Task: estimate the r²SCAN+rVV10 result for MgAl2As2Se (space group Pmn21).
Answer: rigidity modulus 32 GPa and Young's modulus E 84 GPa

Q: What does r²SCAN+rVV10 give for Os₃AgB₂ (space group P-6m2)?
A: The magnetic moment is 0.00 μ_B/atom.